- Cs2SrCaBr6 (Fm-3m): MACE-MPA-0 (machine-learned potential) incompressibility 19 GPa
- Fe1 V1 (P21/m): GGA-PBEsol (remark: not the ground state) electronic DOS in a window of about ±0.2 eV centered on the Fermi energy 1.077 states/eV per atom, mean magnitude of the group velocity on the Fermi surface 2.970 10⁵ m/s, spin polarization around the Fermi energy 26.45 %, largest on-site spin moment 1.292 Bohr magnetons [observed: Fe1 V1 (Pm-3m): ordered moment 0.9 μB (for Fe, ordered alloy, sublattice average, slight atomic disorder, neutron diffraction)]
- Al1 O4 V1 (C2/m): MACE-MPA-0 (machine-learned potential) G_VRH 64.54 GPa, Young's modulus (Voigt–Reuss–Hill average) 167.5 GPa, Poisson's ratio from the Hill-averaged bulk and shear moduli 0.297, speed of sound (longitudinal, polycrystalline) 7.985 km/s, polycrystalline transverse sound velocity 4.288 km/s, elastic-constant Debye temperature TD 637.3 K
- O4 Si1 Th1 (I41/amd): GGA-PBEsol incompressibility 177 GPa
- Al1 B3 N4 (P-4m2), +3.6% biaxial strain parallel to (001), zero out-of-plane strain: HSE calculated lowest direct band-gap energy E_dir 4.622 eV
- Cu1 V5 (Cmmm): PET-OMat-S (machine-learned potential) G_VRH 45.39 GPa, Young's modulus (Voigt–Reuss–Hill average) 124.7 GPa, Poisson's ratio from the Hill-averaged bulk and shear moduli 0.374, speed of sound (longitudinal, polycrystalline) 5.814 km/s, polycrystalline transverse sound velocity 2.610 km/s, elastic-constant Debye temperature TD 370.7 K
- Cl4 Cs2 O2 Ru1 (I4/mmm): MACE-MPA-0 (machine-learned potential) G_VRH 5.27 GPa, Young's modulus (Voigt–Reuss–Hill average) 13.68 GPa, elastic constant C11 17.75 GPa, elastic constant C12 6.60 GPa, elastic constant C13 8.16 GPa, elastic constant C33 20.86 GPa
- Al1 Hf4 N4 (I4/m): GGA-PBEsol ΔEf -1.43 eV atom⁻¹